We ran r2SCAN on PtNi₆Au (P4/mmm, #123) ((001)-plane biaxial strain: -1.5%) and found that its calculated band gap is 0.00 eV. When CaMnO₂ (Pmmn, #59) (at a pressure of 2 GPa) is calculated with AM05, the largest spin moment on one atom is 4.414 μB. We ran r2SCAN on AsAl₃N₂P₂ (P3m1, #156) and found that its density is 3.216 g/cm³, its mean distance to the nearest neighbour is 2.063 Å, its lattice constant a is 3.269 Å, its lattice constant c is 13.71 Å and its mean distance from the As site to its 4 nearest neighbours is 2.565 Å. When BaMnNiAs₂ (I4̄m2, #119) (up-up-down spin configuration) is calculated with HSE06, the calculated band gap is 0.00 eV. We ran LDA on Ti₄RhCu (Cmmm, #65) and found that its density of states within about 0.2 eV of the Fermi level is 0.570 states/eV per atom. We ran HSE06 on Ni₁₂SnSi₃ (P4/mmm, #123) and found that its calculated band gap is 0.00 eV. When Na2TiF6 (P-31m) (on the lattice of Ag2TiF6) is calculated with r2SCAN, the calculated smallest direct gap is 5.316 eV. When Mn3Se4 (P63/m) (no spin) is calculated with MS0 (remark: doubtful: it includes the strain energy of another functional's geometry), the energy relative to the ferromagnetic start is 995.6 meV per Mn atom. When vacancy-ordered double perovskite cesium hexachloroplatinate (-0.8% strain applied along the [110] axis) is calculated with vdW-DF3-opt1 (remark: doubtful), the hole mass (harmonic mean over directions) is 3.097 m_e. We ran HSE06 on Zn4S2SeTe (Pm) and found that its formation energy is -0.81 eV per atom. We ran HSE06 on FeRh₃ (P6₃/mmc, #194) (at the lattice parameters of NbRh₃) and found that its density of states within about 0.2 eV of the Fermi level is 0.518 states/eV per atom, its spin polarisation near the Fermi level is -13.28 % and its largest spin moment on one atom is 3.804 μB. We ran HSE06@PBE on Cd₅ZnS₃Se₃ (P3m1, #156) ((101̄0)-plane biaxial strain: -0.75%) and found that its calculated band gap is 1.52 eV.